DFT results

Q: What does r2SCAN+rVV10 with HSE06 band edges give for hcp Er (0001) on a C54 RuAl₂ (001) substrate (remark: this method failed a lab check: a barrier's change between two metals on one substrate; 4f levels left out)?
A: The electron barrier height is 0.853 eV and the hole barrier height is -0.260 eV.

Task: estimate the r2SCAN+rVV10 with HSE06 band edges result for single-layer GeS on a Pt (100) electrode (remark: the sheet didn't stay whole; this method failed a lab check: a barrier's change between two contacts, against spectra).
Answer: electron barrier height 1.01 eV and hole barrier height 1.39 eV

Task: estimate the r2SCAN+rVV10 with HSE06 band edges result for Rh (111) in contact with MgF₂ (110).
Answer: electron barrier height 3.36 eV

Q: What does r2SCAN with hybrid band edges give for a GaN channel with an a-Sc₀.₉Sr₀.₁O₁.₄₅ dielectric (remark: a learned potential made the glass; this method failed a lab check: barrier for electrons)?
A: The conduction band discontinuity (barrier for electrons) is 1.74 eV.

Task: estimate the r2SCAN+rVV10 with HSE06 band edges result for cubic Ca (100) on a trigonal La₂O₂S (01-11) substrate (remark: this method failed a lab check: a barrier's change between two metals on one substrate).
Answer: electron barrier height 0.546 eV and hole barrier height 3.54 eV

Task: estimate the r2SCAN+rVV10 with HSE06 band edges result for cubic YB₁₂ (100) on a cubic SrO (100) substrate (remark: this method failed a lab check: a barrier's change between two metals on one substrate).
Answer: electron barrier height 0.677 eV and hole barrier height 4.10 eV

Task: estimate the r2SCAN with HSE06 band edges result for a Bi contact on ZnTe (001) (remark: this method failed a lab check: a barrier's change between two contacts on one III–V crystal; this method failed a lab check: a barrier's change between two nitrides or other such compounds on Si or Ge).
Answer: electron barrier height 1.43 eV and hole barrier height 0.525 eV

Q: What does r2SCAN+rVV10 with HSE06 band edges give for Fm-3m Pt(110) on F-43m VFeSb(110) (remark: this method failed a lab check: a barrier's change between two metals on one substrate)?
A: The electron barrier height is 0.882 eV and the hole barrier height is 0.563 eV.